formula  symmetry  system  method  remark  result
SnPbZn2Rb4  Amm2  neutral vacancy on the Rb sublattice (site 1 of 2), 32 atoms/cell  PBE0  doubtful  M_tot per cell 1 Bohr magnetons
CoPt3Ni4  P4/mmm  Mn substituting for Pt (site 2 of 2), 8.33% Mn  DFT (r2SCAN)  doubtful: the cell may not be fully relaxed  M_tot per cell 29.18 Bohr magnetons
Ga2S2Te  I41md  Fe substituting for Ga, site fraction 1/16  DFT (r2SCAN)  -  M_tot per cell 5 Bohr magnetons; maximum spin magnetic moment on a single atom 3.655 Bohr magnetons
PtCa2O4  Cmmm  N substituting for O (4-fold site), site fraction 1/16  DFT-PBEsol  -  M_tot per cell 1 Bohr magnetons; maximum spin magnetic moment on a single atom 0.442 Bohr magnetons
hexagonal GeO2  -  Cd substituting for Ge, 11.1% Cd doping  DFT-PBEsol  -  M_tot per cell 2 Bohr magnetons; maximum spin magnetic moment on a single atom 0.462 Bohr magnetons
Zn4Se3Te  Amm2  neutral vacancy on the Zn sublattice (next to 3 Se and 1 Te), 32 atoms/cell  r²SCAN+D3(BJ)  doubtful: the moment doesn't fit the electron count, so bands are partly filled on this k-mesh  M_tot per cell 1.022 Bohr magnetons; maximum spin magnetic moment on a single atom 0.239 Bohr magnetons
hexagonal WSi2  P6222  vanadium substituting for Si, site fraction 1/18  DFT (r2SCAN)  -  M_tot per cell 1.099 Bohr magnetons; maximum spin magnetic moment on a single atom 1.309 Bohr magnetons
α-Ta2SrO6  -  Na substituting for Sr, site fraction 1/4  r²SCAN-L  -  M_tot per cell 1 Bohr magnetons; maximum spin magnetic moment on a single atom 0.120 Bohr magnetons
Fe2SrBaO6  P4/mmm  neutral vacancy on the Ba sublattice, 40 atoms/cell  hybrid DFT (HSE06)  doubtful  M_tot per cell 30 Bohr magnetons
Li3SbNi2O6  C2/m  neutral Li-on-Ni antisite, 36-atom cell  DFT-PBEsol  -  M_tot per cell 9 Bohr magnetons; maximum spin magnetic moment on a single atom 1.480 Bohr magnetons
Nb2ZrMgO8  P2  neutral vacancy on the O sublattice (site 3 of 4), 48 atoms/cell  r²SCAN+D3(BJ)  -  M_tot per cell 2 Bohr magnetons; maximum spin magnetic moment on a single atom 0.447 Bohr magnetons
GaIn3Se4  P-6m2  P substituting for Se (site 1 of 4), site fraction 1/24  HSE06+D3(BJ)  doubtful  M_tot per cell 1 Bohr magnetons
spinel Ni2GeO4  -  Cu substituting for Ge, site fraction 1/8  DFT-PBEsol  -  M_tot per cell 29 Bohr magnetons; maximum spin magnetic moment on a single atom 1.552 Bohr magnetons
Ba4SeTe3  Pmmm  Bi substituting for Te (site 2 of 2), 1 in 12  DFT (r2SCAN)  -  M_tot per cell 1 Bohr magnetons
NaN3  R-3m  O substituting for N (4-fold site), 1 in 39  r²SCAN+D3(BJ)-ATM  -  M_tot per cell 1 Bohr magnetons; maximum spin magnetic moment on a single atom 0.282 Bohr magnetons
NaMnSi2O6  C2/c  neutral O vacancy (site 1 of 3), 40-atom cell  DFT-PBEsol  -  M_tot per cell 16 Bohr magnetons; maximum spin magnetic moment on a single atom 3.531 Bohr magnetons
In3GaAl4P8  P3m1  Ge substituting for Al (site 2 of 4), 1 in 12  DFT (LDA)  doubtful  M_tot per cell 0.244 Bohr magnetons; maximum spin magnetic moment on a single atom 0.027 Bohr magnetons
Al2ZnO4 spinel  Fd-3m  Re substituting for Zn, site fraction 1/8  DFT (LDA)  doubtful: a missing or small moment may come from starting with too little spin, or none  M_tot per cell 0.926 Bohr magnetons; maximum spin magnetic moment on a single atom 0.553 Bohr magnetons
MoSrGeO5  C2/c  neutral vacancy on the Ge sublattice, 32 atoms/cell  DFT-PBEsol  doubtful  M_tot per cell 0.000 Bohr magnetons
B2AsP  P-4m2  neutral vacancy on the As sublattice, 32 atoms/cell  PBEsol+D3  doubtful: the moment doesn't fit the electron count, so bands are partly filled on this k-mesh  M_tot per cell 0.877 Bohr magnetons; maximum spin magnetic moment on a single atom 0.159 Bohr magnetons
FePTe  P21/c  neutral vacancy on the Te sublattice, 36 atoms/cell  DFT (r2SCAN)  -  M_tot per cell 2 Bohr magnetons; maximum spin magnetic moment on a single atom 1.101 Bohr magnetons
GaCs3P2  P21/c  Si substituting for Ga (site 1 of 2), site fraction 1/8  DFT (r2SCAN)  -  M_tot per cell 1 Bohr magnetons; maximum spin magnetic moment on a single atom 0.146 Bohr magnetons
ZrS3  P21/m  Co substituting for Zr, site fraction 1/8  rVV10  -  M_tot per cell 1 Bohr magnetons; maximum spin magnetic moment on a single atom 0.559 Bohr magnetons
BaMg2MnSe4  Cmcm  neutral Kr interstitial, 32-atom cell  DFT-PBEsol  -  M_tot per cell 0.000 Bohr magnetons; maximum spin magnetic moment on a single atom 4.011 Bohr magnetons
K2BaMnV2O8  P-3m1  neutral V vacancy, 28-atom cell  DFT-PBEsol  -  M_tot per cell 5 Bohr magnetons
TaFeBa2O6  P4/mmm  N substituting for O (next to 2 Ta), site fraction 1/24  hybrid DFT (HSE06)  not the ground state; doubtful  M_tot per cell 19 Bohr magnetons
Mn2InBiO6  R3  Co substituting for Mn (site 1 of 2), site fraction 1/8  TM  -  M_tot per cell 28 Bohr magnetons; maximum spin magnetic moment on a single atom 3.924 Bohr magnetons
Sb2S3  -  neutral Sb-on-S antisite defect (2-fold site) in a sheet, 30 atoms/cell  DFT-PBEsol  -  M_tot per cell 1 Bohr magnetons; maximum spin magnetic moment on a single atom 0.194 Bohr magnetons
AlBNP  P3m1  Si substituting for B, site fraction 1/9  DFT (r2SCAN)  doubtful  M_tot per cell 0.320 Bohr magnetons; maximum spin magnetic moment on a single atom 0.010 Bohr magnetons
ZnSiO3  R3m  N substituting for O (site 1 of 3), 8.33% N  DFT-PBEsol  -  M_tot per cell 0.998 Bohr magnetons; maximum spin magnetic moment on a single atom 0.466 Bohr magnetons
spinel GeCu2O4  I41/amd  Ga substituting for Ge, 1 in 4  DFT-PBEsol  doubtful: it relaxed to a cell whose proportions differ from the given one's by over 8%  M_tot per cell 0.000 Bohr magnetons; maximum spin magnetic moment on a single atom 0.464 Bohr magnetons
Sr2In4O7N  P1  close pair  vdW-DF-C09  -  M_tot per cell 2 Bohr magnetons; maximum spin magnetic moment on a single atom 0.718 Bohr magnetons